First-principles data

With ωB97M-V//ωB97X-D3(BJ), we obtain for gaseous [InH3]2 (name: indium trihydride dimer) an In 5p weight in the excess-electron MO of the rearranged anion of 63 %, a H 1s weight in the excess-electron MO of the rearranged anion of 24 %, a residual weight of the rearranged anion's excess-electron orbital after projection onto the occupied free-atom shells of 10 % and a ⟨r²⟩^(1/2) of the extra electron's orbital in the rearranged anion of 2.2 angstrom.